{"compound": "Ir2Si3", "space_group": "P6_3/mmc, #194", "method": "r2SCAN+rVV10", "volume per atom [Å³ per atom]": 15.1}
{"compound": "SrMgLa2", "space_group": "Fm-3m", "method": "optB88-vdW", "enthalpy of formation [eV per atom]": 0.09}
{"compound": "Hf2IrPd", "space_group": "I4/mmm, #139", "method": "mTASK", "density of states within about 0.2 eV of the Fermi energy [states/eV per atom]": 0.665, "average Fermi velocity [10⁵ m/s]": 5.399}
{"compound": "RbBe3ZnPAs2", "space_group": "Pmm2, #25", "method": "r2SCANh", "calculated bandgap [eV]": 1.22}
{"compound": "WMoCoAl", "space_group": "F-43m, #216", "method": "DFT-PBEsol", "remark": "without LO-TO splitting", "maximum zone-center phonon frequency (no LO-TO splitting) [cm⁻¹]": 325}
{"compound": "CuGaGe2O6", "space_group": "R3, #146", "method": "HSEsol+SOC", "volume per atom [Å³ per atom]": 9.5}
{"compound": "In2GaTeSe2", "space_group": "P3m1, #156", "method": "rVV10", "enthalpy of formation [eV per atom]": -0.41}
{"compound": "TiIrGeSi", "space_group": "Cmmm", "system": "on the lattice of RuIrGeSi", "method": "r2SCAN+SOC", "density of states within about 0.2 eV of the Fermi energy [states/eV per atom]": 0.641}
{"compound": "Ru2Ni", "space_group": "P-3m1", "system": "+1.6% biaxial strain in the (0001) plane", "method": "MS2", "density of states within about 0.2 eV of the Fermi energy [states/eV per atom]": 1.404, "average Fermi velocity [10⁵ m/s]": 3.603, "mean in-plane stress (negative in compression) [GPa]": 9.756}
{"compound": "MgNiP", "space_group": "P6_3/mmc, #194", "method": "DFT-PBEsol", "lowest Γ-point phonon frequency excluding acoustic modes (imaginary reported as negative) [cm⁻¹]": 80.15}
{"compound": "Pd5Mg", "space_group": "P-62m, #189", "system": "in the Pd5Zn lattice", "method": "DFT (r2SCAN)", "average nearest-neighbor distance ⟨dNN⟩ [Å]": 2.739, "⟨dNN⟩ (Mg site, 12-fold coordination) [Å]": 2.752}
{"compound": "LaYV2O8", "space_group": "I-4m2, #119", "system": "external pressure of 6 GPa", "method": "r2SCAN+SOC", "calculated minimum direct band gap [eV]": 3.441}
{"compound": "AgNbSe3", "space_group": "Cmcm, #63", "method": "DFT (r2SCAN)", "length of lattice vector a [Å]": 3.546, "unit-cell parameter b [Å]": 14.69, "length of lattice vector c [Å]": 8.226, "ρ_calc [g/cm^3]": 6.782, "average nearest-neighbor distance ⟨dNN⟩ [Å]": 2.621}
{"compound": "NaAg2TlCl6", "space_group": "R3", "method": "r2SCAN+SOC", "CBM effective mass [m_e]": 0.58}
{"compound": "InS", "space_group": "Pnnm", "system": "+1% biaxial strain in the (100) plane, other dimensions held", "method": "DFT (r2SCAN)", "strain energy per atom [meV atom⁻¹]": 1.581, "mean in-plane stress (negative in compression) [GPa]": 0.995}
{"compound": "CuSc2O", "space_group": "R3m", "method": "hybrid DFT (HSE06)", "enthalpy of formation [eV per atom]": -1.43}
{"compound": "MgLu2SnO6", "space_group": "R-3, #148", "method": "SevenNet-0 (machine-learned potential)", "volume per atom [Å³ per atom]": 12.8}
{"compound": "Ba2SrO3", "space_group": "Immm, #71", "method": "DFT (r2SCAN)", "lowest Γ-point phonon frequency excluding acoustic modes (imaginary reported as negative) [cm⁻¹]": 73.49, "average high-frequency dielectric constant": 3.794, "n_avg (long-wavelength limit, mean over directions)": 1.948}
{"compound": "LaHBrI", "space_group": "R3m, #160", "method": "DFT (LDA)", "calculated bandgap [eV]": 3.07}
{"compound": "NbRuNiAl", "space_group": "I-4m2, #119", "system": "external pressure of 2 GPa", "method": "hybrid DFT (HSE06)", "volume per atom [Å³ per atom]": 13.7}
{"compound": "ZrO2", "space_group": "Pca21", "system": "+0.5% biaxial strain in the (010) plane", "expt.": "unstrained ZrO2 (monoclinic, P21/c): highest zone-centre phonon = 757 cm⁻¹ (highest Raman-active mode, Raman spectroscopy)", "method": "DFT (r2SCAN)", "remark": "without LO-TO splitting", "maximum zone-center phonon frequency (no LO-TO splitting) [cm⁻¹]": 723}
{"compound": "Ti4AuSnC2", "space_group": "P-6m2, #187", "system": "in the V4AuSnC2 lattice", "method": "DFT (r2SCAN)", "density of states within about 0.2 eV of the Fermi energy [states/eV per atom]": 0.585}
{"compound": "CaAu2In", "space_group": "Fm-3m, #225", "method": "DFT (r2SCAN)", "calculated bandgap [eV]": 0.00}
{"compound": "YMoN3", "space_group": "Ama2, #40", "system": "+0.75% (010) biaxial strain", "method": "DFT (r2SCAN)", "remark": "without LO-TO splitting", "maximum zone-center phonon frequency (no LO-TO splitting) [cm⁻¹]": 926}